First-principles data

- Mg2LaAs2, (10-11) film, about 10 Å thick (on the ordered crystal's own axes): DFT-HSE06 calculated electronic band gap 0.00 eV
- RaAgPoF in P4/nmm: SCAN+rVV10 calculated electronic band gap 0.72 eV
- BiSbGe₂O₇ in C2: GW (G0W0 from r²SCAN) calculated electronic band gap 3.21 eV
- Co₈Ga in I4/mmm: PBEsol+DMFT calculated electronic band gap 0.00 eV
- SrPS₄ in P1̄: r²SCAN+rVV10 calculated electronic band gap 2.33 eV
- BaCaAu₂As₂(112̄0) slab in P3̄m1, 11.1-Å-thick slab: DFT-PBEsol calculated electronic band gap 0.00 eV
- TlGeSbBr₆(112̄0) slab in P312, 3.6-Å-thick slab: HISS (remark: doubtful: the cells may differ in a second way, such as a distortion that only some of them made, so their differences needn't come from the stated change) calculated electronic band gap 3.29 eV
- Ru2CoAl3 in P4/nmm, (100) surface, 10.4 Å film: DFT-PBEsol calculated electronic band gap 0.00 eV
- Zn₅Se₂Te₃ in Imm2: DFT-HSE06 calculated electronic band gap 1.90 eV
- Y3Fe2B2N3 in I4/mmm: DFT-r2SCAN calculated electronic band gap 0.00 eV
- Ga₂SSeTe(010) slab in Cm, 3.9-Å-thick slab: GW (G0W0 from r²SCAN) calculated electronic band gap 4.37 eV
- Mg₂Pd₂Pt₄B in I4/mmm: sX-LDA calculated electronic band gap 0.00 eV
- Cs₃H₂F(100) slab in I4/mmm, 6.5-Å-thick slab: DFT-HSE06 calculated electronic band gap 2.42 eV
- SrGaN(100) slab in P4/nmm, 7.5-Å-thick slab: DFT-HSE06 calculated electronic band gap 0.00 eV
- Ba₂Sn₃O₈ in C2/m: HSE12 calculated electronic band gap 4.38 eV
- Pt5In2 in Cccm: v2-sregTM calculated electronic band gap 0.00 eV